Vacancy-mediated migration of Hf in Al3Ti (space group I4/mmm) (on Al's site, paired with a vacancy of Al) was studied in r2SCAN, where its magnetic moment of Hf at the transition state equals 0.17 μB, its relaxation volume at the saddle point equals 7.0 Å^3, its shortest Hf-Al interatomic distance at the saddle point equals 2.76 Å and its shortest Hf-Ti interatomic distance at the saddle point equals 2.82 Å.